Computed values

Within r2SCAN, of the electrons alone, at long wavelengths, YRbO₂ (R3̄m) is found to have a refractive index of 1.856 and a birefringence of 0.097.